Simulation summary

Calculations on tetragonal LaRhPtGa2 (space group P4/nmm) with r2SCAN yield a bulk resistivity times mean free path along the axis where the product is largest of 34.2 ×10⁻¹⁶ Ω m².